Computed values

Within ωB97M-V//ωB97X-D3(BJ), the gas-phase dissociation Ta(OEt)3⁻ → Ta(OEt)2 + OEt⁻ (remark: not checked against measurements; a ground state's spin is unsure; the ion is at best metastable) is found to have a ΔE of dissociation at 0 K of 2.74 eV.

Within r²SCAN+rVV10, H2 adsorbed on a full inhibitor layer of ethanol (bound by EtOH → C2H5O* + ½ H2; 5.7 per nm²) on bare ruthenium(0001) (lateral cell area: 1.57 nm²) (remark: includes a rearrangement of the surface; the adsorbed molecule has a nearly broken bond) is found to have an adsorption-induced change in cell dipole moment, positive with the positive end outward of 0.00 e Å, a work-function shift on adsorption of 0.00 eV, a zero-point energy (ZPE) contribution to the adsorption energy of 0.08 eV and a molar entropy of adsorption (harmonic) at 250 °C and 1 bar of -113 J/(mol K).

the reaction Rh(CH3C(O)CHC(CH2)O)(C2H4)2* → Rh(C2H4)2* + CH3C(O)CHC(CH2)O* on Rh(211) was studied in r²SCAN+rVV10//rev-vdW-DF2 (remark: this method puts whole depositions too far uphill; a pose with a barely broken bond is lower; the slab's lower magnetic state isn't used), where its ΔE_rxn (species adsorbed separately) equals -0.24 eV.

Within ωB97M-V//ωB97X-D3(BJ), gaseous ZrBr (name: zirconium monobromide) (remark: not checked against measurements) is found to have an E(neutral) − E(anion) at the anion's equilibrium geometry of 1.21 eV.

Within LAK on r²SCAN geometries, an In atom (bonded to 6 O; 3.70 Å from the defect) at an O vacancy holding one H (charge +1; as H on metal; the missing O was bonded to 1 In, 1 Ga and 2 Zn; nearest metals Ga at 1.9 Å, In at 2.3 Å, Zn at 2.6 Å, Zn at 3.1 Å and In at 3.6 Å) in InGaZnO4 in the amorphous phase (remark: such values missed their lab check, which had only other elements; a learned potential made the glass; includes a lasting rearrangement of the glass) is found to have a ¹¹⁵In NMR quadrupolar coupling parameter C_Q of -142 MHz.

Within CCSD(T)//PBE0-D3(BJ), the gas-phase reaction Pt(CO)3(PEt3) → Pt(CO)2(PEt3) + CO (remark: not checked against measurements) is found to have a BDE at 298 K of 58.6 kJ/mol.

Rh on Ti's site at the top of the slip by 1/3[-12-10] on (10-10) in Ti (P63/mmc) was studied in r²SCAN (remark: this method probably overstates the magnetism), where its magnetic moment of the rhodium atom on the lattice site closest to the fault equals 0.04 μB and its magnetic moment of Rh far from the fault equals 0.01 μB.

Within r²SCAN-D4//ωB97X-D3(BJ), the gas-phase dissociative electron attachment e⁻ + SiCpH → SiCp + H⁻ (remark: not checked against measurements) is found to have a thermodynamic energy threshold E_thr at 0 K of 2.29 eV.